Q: What does LAK on r2SCAN geometries give for an In atom (bonded to 6 O at 2.14 to 2.37 Å) in melt-quenched amorphous InGaZnO₄ (quench rate 270 K/ps) (quenched sample no. 4, free of defects) (remark: such values missed their lab check, which had only other elements; a learned potential made the glass)?
A: The ¹¹⁵In quadrupole coupling C_Q (eQV_zz/h) is 248 MHz.